YIrSn in Pnma, (001) surface, 15.9 Å film by HSE12s -> calculated energy gap 0.00 eV
trigonal Au1 In2 Pd1(101̄0) slab in P3̄m1, film 14.5 angstroms in thickness by HSE (remark: doubtful: it includes the strain energy of another functional's geometry) -> E_surf 0.71 J m-2
hexagonal Ag1 Ca3 Ga3 Sn2(101̄0) slab in P6̄2m, film 12.5 angstroms in thickness by r²SCAN (remark: doubtful) -> density of states N(E) averaged over approximately E_F ± 0.2 eV 0.374 states/eV per atom
rhombohedral Bi2 La1 Y1(112̄0) slab in R3̄m, film 4.5 angstroms in thickness by HSE -> conduction band minimum below the vacuum level 3.25 eV
AcZn2VN4 in I-42m by SevenNet-0 (machine-learned potential) -> softest optical mode frequency at q = 0 (negative if unstable) 103.1 1/cm
LaInZnTe2Se in Pm by HSE -> B_0 17 GPa
cubic Ba2 Lu1 O6 W1(1 1 0) slab in Fm3̄m, film 11.7 angstroms in thickness by r²SCAN -> average nearest-neighbour interatomic distance 2.125 Å, height difference between the highest and lowest nuclei in the film 11.19 Å, minimum interatomic distance 1.795 Å
orthorhombic ordered K₀.₆Na₀.₄I(0 1 0) slab in Immm, film 10.3 angstroms in thickness by HSE -> calculated minimum direct energy gap 4.792 eV
monoclinic Pt3 Se4 Te2 in Cm, two-dimensional (2D) nanosheet, layer count 2 by r2SCAN+D3(BJ) -> average nearest-neighbour interatomic distance 2.551 Å, thickness between the outermost atoms 8.292 Å, mean interlayer distance 5.444 Å
tetragonal ordered Ba₀.₅Sr₁.₅Zn in P4mm, La dopant on a Sr site (13-fold site), 1-in-12 replacement by r2SCAN+SOC (remark: doubtful) -> substitution energy E_sub 0.02 eV
rhombohedral Co1 Cu2 Pt2(112̄0) slab in R3m, film 6.7 angstroms in thickness by HSE -> density of states N(E) averaged over approximately E_F ± 0.2 eV 0.252 states/eV per atom, spin polarisation in the vicinity of the Fermi level -2.46 %, maximum site-projected spin moment 2.326 Bohr magnetons
rhombohedral C4 Mo1 Ta1 Zr2(112̄0) slab in R3m, film 8.0 angstroms in thickness by HISS -> electron work function 3.56 eV
tetragonal Mo1 Nb2 O10 W1 in P4̄m2 by HSE -> calculated energy gap 0.00 eV
orthorhombic Al4 N3 P1 in Cmc2₁, neutral H interstitial, 48 atoms per supercell, pure elements as reference by optB86b-vdW (remark: doubtful: it includes the strain energy of another functional's geometry) -> energy of formation 1.53 eV
tetragonal Cu1 Ta5 W4(1 1 0) slab in P4/mmm, film 4.5 angstroms in thickness by r2SCAN+SOC -> electron work function 4.68 eV
trigonal Al2 Sc1 Si2(0001) slab in P3̄m1, film 12.3 angstroms in thickness by HSE12 (remark: doubtful) -> density of states N(E) averaged over approximately E_F ± 0.2 eV 0.330 states/eV per atom
Ba2Hg in I4/mmm, Ga substituting for Hg, 1 in 9 by r²SCAN -> lattice parameter a 4.212 Å, cell parameter along the c axis 15.42 Å, average distance from the dopant site to its 8 nearest neighbors 3.511 Å, relative change in volume per atom -0.439 %
orthorhombic Fe2 In3 Sr1 in Cmcm, Cd dopant on an In site (8-fold site), 1-in-12 replacement by r²SCAN (remark: not the ground state) -> density of states N(E) averaged over approximately E_F ± 0.4 eV 0.602 states/eV per atom, spin polarisation in the vicinity of the Fermi level -37.81 %, net μ_spin per cell 21.53 Bohr magnetons, maximum site-projected spin moment 2.889 Bohr magnetons
Sc2Ni2Si in C2/c, (010) surface, 5.0 Å film by AM05 -> density of states N(E) averaged over approximately E_F ± 0.2 eV 0.820 states/eV per atom
hexagonal Ba2 Bi1 Li2 Sb1 in P6̄m2 by DFT-LDA (remark: doubtful: it includes the strain energy of another functional's geometry) -> ΔH_f -0.94 eV atom⁻¹
orthorhombic C2 Co1 Pu1(0 1 0) slab in Amm2, film 11.2 angstroms in thickness by rVV10 (remark: doubtful) -> density of states N(E) averaged over approximately E_F ± 0.2 eV 1.468 states/eV per atom, spin polarisation in the vicinity of the Fermi level 89.78 %, maximum site-projected spin moment 4.790 Bohr magnetons
tetragonal ordered Mg₀.₅Hg₀.₅Te in I4̄2d by GGA-PBEsol -> hole effective mass (harmonic mean over directions) 0.195 m₀, G_Hill 12.53 GPa, E_Hill 33.93 GPa, C11 48.02 GPa, C12 33.28 GPa
monoclinic Cu2 Se1 Sn1 Te3 Zn1(0 1 0) slab in Cm, film 8.5 angstroms in thickness by GAM -> VBM depth below vacuum 4.53 eV
fluorite-type PtSn₂, Cd dopant on a Pt site, 1-in-8 replacement by r²SCAN (remark: doubtful) -> substitution energy E_sub 2.46 eV